{"formula": "m-hafnia", "case": "Li_i-Al_Hf associate, charge +1, spin 1/2, about C1 symmetry, nucleus: Li with 5 O at 1.88 to 2.08 Å, 1 Al at 2.41 Å and 2 Hf at 2.76 to 2.84 Å, part of the defect, 1.92 Å from the atom with the most spin", "xc": "HSE06", "a_iso(⁷Li) [MHz]": -2.49, "⁷Li dipolar hyperfine coupling T (A∥ = a_iso + 2T) [MHz]": 1.99, "⁷Li quadrupolar coupling constant CQ [MHz]": 0.16, "Voronoi atomic spin population ρ [electrons]": -0.004, "atomic p spin population ρp (PAW sphere) [electrons]": -0.001}
{"formula": "aluminum nitride", "case": "V_N-Li_Al associate, charge -2, spin 1/2, about Cs symmetry, nucleus: Li with 3 N at 1.98 to 2.02 Å, part of the defect, 3.14 Å from the atom with the most spin", "xc": "DD-PBE0 on HSE06 geometries", "a_iso(⁷Li) [MHz]": -0.89, "⁷Li dipolar hyperfine coupling T (A∥ = a_iso + 2T) [MHz]": 0.63, "⁷Li quadrupolar coupling constant CQ [MHz]": -0.26, "Voronoi atomic spin population ρ [electrons]": 0.019}